Simulation summary

PBE0-D3(BJ)//ωB97X-D3(BJ) gives gaseous IrF2Cl2⁺ (singlet, cation of: dichlorodifluoroiridium) (remark: a ground state's spin is unsure) an electronic energy of the triplet state with respect to the singlet state of -0.04 eV and a quintet-state electronic energy relative to the singlet state of 0.15 eV.
r²SCAN-D4//ωB97X-D3(BJ) gives gaseous SnCl(NMe2)2⁺ (singlet, cation of: chlorobis(dimethylamido)tin) (remark: a ground state's spin is unsure) an electronic energy of the triplet state with respect to the singlet state of -0.31 eV.
B2GP-PLYP-D3(BJ)//ωB97X-D3(BJ) gives gaseous NbOF2⁻ (singlet, anion of: difluorooxoniobium) an electronic energy of the triplet state with respect to the singlet state of 0.29 eV.
B2GP-PLYP-D3(BJ)//ωB97X-D3(BJ) predicts that gaseous IrClBr3⁺ (singlet, cation of: tribromochloroiridium) has an electronic energy of the triplet state with respect to the singlet state of 0.46 eV.
ωB97M-V//ωB97X-D3(BJ) predicts that gaseous RuOBr⁺ (singlet, cation of: bromooxoruthenium) (remark: a ground state's spin is unsure) has an electronic energy of the triplet state with respect to the singlet state of 0.47 eV and a quintet-state electronic energy relative to the singlet state of 0.53 eV.
B2GP-PLYP-D3(BJ)//ωB97X-D3(BJ) predicts that gaseous IrH2⁻ (singlet, anion of: iridium dihydride) (remark: a ground state's spin is unsure) has an electronic energy of the triplet state with respect to the singlet state of 0.38 eV.
r²SCAN-D4//ωB97X-D3(BJ) gives gaseous PtBr3⁺ (singlet, cation of: platinum tribromide) an electronic energy of the triplet state with respect to the singlet state of 0.30 eV.
B2GP-PLYP-D3(BJ)//ωB97X-D3(BJ) gives gaseous MoCp(CO)2⁻ (singlet, anion of: dicarbonyl(cyclopentadienyl)molybdenum) an electronic energy of the triplet state with respect to the singlet state of 0.39 eV.
ωB97M-V//ωB97X-D3(BJ) gives gaseous Ru(allyl)(CO)⁻ (singlet, anion of: (allyl)(carbonyl)ruthenium) (remark: a ground state's spin is unsure) an electronic energy of the triplet state with respect to the singlet state of 0.10 eV.
r²SCAN-D4//ωB97X-D3(BJ) gives gaseous La(NH2)2⁻ (singlet, anion of: diamidolanthanum) an electronic energy of the triplet state with respect to the singlet state of 0.22 eV.
B2GP-PLYP-D3(BJ)//ωB97X-D3(BJ) gives gaseous Pd(hfac)⁻ (singlet, anion of: (hexafluoroacetylacetonato)palladium) an electronic energy of the triplet state with respect to the singlet state of 0.74 eV.
B2GP-PLYP-D3(BJ)//ωB97X-D3(BJ) gives gaseous Cu(vtms)⁻ (singlet, in loosely held pieces, anion of: (vinyltrimethylsilane)copper) an electronic energy of the triplet state with respect to the singlet state of 0.47 eV.
r²SCAN-D4//ωB97X-D3(BJ) gives gaseous Hf(OEt)⁺ (singlet, cation of: ethoxohafnium) an electronic energy of the triplet state with respect to the singlet state of 0.23 eV.
PBE0-D3(BJ)//ωB97X-D3(BJ) predicts that gaseous Y(iPr-fmd)2⁻ (singlet, anion of: bis(N,N'-diisopropylformamidinato)yttrium) (remark: a ground state's spin is unsure; more diffuse functions might bind the anion more; the ion is at best metastable) has an electronic energy of the triplet state with respect to the singlet state of 0.01 eV.
r²SCAN-D4//ωB97X-D3(BJ) gives gaseous RuFCl3 (name: trichlorofluororuthenium) (remark: a ground state's spin is unsure) an electronic energy of the triplet state with respect to the singlet state of 0.04 eV and a quintet-state electronic energy relative to the singlet state of -0.18 eV.
B2GP-PLYP-D3(BJ)//ωB97X-D3(BJ) predicts that gaseous HfF(NH3)⁺ (singlet, cation of: amminefluorohafnium) has an electronic energy of the triplet state with respect to the singlet state of 0.24 eV.